The point defect Ru_Al in wurtzite AlN was studied in DFT-r2SCAN (remark: the spin is unsure), where its number of unpaired electrons in the +3 charge state equals 2, its number of unpaired electrons in the +2 charge state equals 1, its number of unpaired electrons in the +1 charge state equals 0.0, its number of unpaired electrons in the 0 charge state equals 1, its number of unpaired electrons in the -2 charge state equals 3 and its number of unpaired electrons in the -3 charge state equals 2.